DFT results

HSE06 on r2SCAN geometries gives an O atom (bonded to 1 In, 2 Ga and 1 Zn; 3.83 Å from the defect) at an O vacancy holding one H (charge -1; as H on metal; the missing O was bonded to 1 In, 1 Ga and 1 Zn; nearest metals In at 1.8 Å, Zn at 1.9 Å, Ga at 2.1 Å, In at 2.7 Å and In at 3.5 Å) in amorphous InGaZnO₄ (remark: such values missed their lab check; a learned potential made the glass; it may ionize in a larger cell; metals trap two of the electrons, and in HSE06 such forms are almost never as stable as charge +1) a quadrupole coupling C_Q of ¹⁷O of -3.21 MHz.